DFT results

Formula	System	Theory	Remark	Result
W substituting for Si near the interface of SiO2 on Si3N4	1.2 Å into the amorphous SiO2 from interface 2, at a site bonded to 1 N + 3 O	HISS	one site in one model; one charge is only metastable; the same calculation in HSE06 missed its lab check	(+2/+1) charge transition level above the VBM of amorphous Si3N4 -0.23 eV
H_i point defect near the interface of a-Al2O3 on a-Si3N4	1.1 Å into the amorphous Si3N4 from interface 2, bonded to 1 O at charge +1, bonded to 1 Al + 1 Si at charge -1	r2SCAN meta-GGA	one site in one model; its depth differs with its charge; the same calculation in HSE06 missed its lab check	(+1/-1) charge transition level above the VBM of amorphous Si3N4 1.07 eV